Computed values

At the r²SCAN+rVV10 level, Pt3FeV2 in Cmmm, no. 65 (remark: not the ground state) shows a total magnetic moment per atom of 0.5 Bohr magnetons per atom.